transition-state theory on rev-vdW-DF2//r2SCAN+rVV10 gives the reaction Ru(dmpd)* + H2 → RuH(dmpd)* + H* (with that H on an atom that held the fragment) on amorphous SiO2 with 4.1 OH per nm², carrying the product of O-H* + Ru(dmpd)2 → O-Ru(dmpd)* + Hdmpd (1.45 nm² cell, gas at 10 Pa) (remark: not checked against measurements; one patch of a glass that a learned potential made; the precursor's own reaction is doubtful; the slab has a lower form) a decadic logarithm of the rate coefficient in s⁻¹ for reaction out of the adsorbed state at 250 °C of 5.4. transition-state theory on optB88-vdW//r2SCAN+rVV10 gives the reaction Hf(NMe2)4 → Hf(NMe2)3* + NMe2* (Hf(NMe2)4 = tetrakis(dimethylamido)hafnium) at a full inhibitor layer of benzotriazole (bound by benzotriazole → C6H5N3*; 1.9 per nm²) on bare Ru(0001) (1.57 nm² cell, gas at 10 Pa) (remark: not checked against measurements; an unconfirmed saddle; with estimated vibrations) a decadic logarithm of the rate coefficient in s⁻¹ for reaction out of the adsorbed state at 250 °C of 7.6. transition-state theory on optB88-vdW//r2SCAN+rVV10 gives the reaction Ta(NMe2)5 → Ta(NMe2)4* + NMe2* (Ta(NMe2)5 = pentakis(dimethylamido)tantalum) at a full inhibitor layer of acetic acid (bound by AcOH → C2H3O2* + ½ H2; 6.7 per nm²) on bare Cu(111) surface (1.48 nm² cell, gas at 10 Pa) (remark: not checked against measurements; a surface atom is drawn up, over an unknown barrier; from a constrained structure, not a true saddle; the inhibitors move aside, over an unknown barrier; with estimated vibrations) a decadic logarithm of the rate coefficient in s⁻¹ for reaction out of the adsorbed state at 250 °C of -4.6. transition-state theory on HSE06-D3(BJ)//r2SCAN+rVV10 gives the reaction Zr(NMe2)4 → Zr(NMe2)3* + NMe2* (with further changes of bonds; Zr(NMe2)4 = tetrakis(dimethylamido)zirconium) on hydroxylated monoclinic ZrO2 (-111) surface with a bridging OH density of 4.5 nm⁻² (1.33 nm² cell, gas at 10 Pa) (remark: r2SCAN+rVV10 missed its lab check on sticking probabilities; a lower path may exist; includes a rearrangement of the surface; with estimated vibrations) a decadic logarithm of the rate coefficient in s⁻¹ for reaction out of the adsorbed state at 250 °C of 1.0.